At the PBEsol level, ordered Si1.5Ge1.5N4 (Pm, no. 6) shows a mean distance from Si to its 4 nearest neighbours of 1.750 Å.